Simulation summary

Formula	Space group	Method	Highest polar longitudinal frequency [cm-1]
Y2NiMnO6	P21/c	r2SCAN+U and HSE06	697
ordered Ga0.2Al0.8P	No. 44	DFT-r2SCAN	492
InTeI	No. 14	r2SCAN and r2SCAN+rVV10	199
Tl3TaS4	No. 217	r2SCAN and r2SCAN+rVV10	419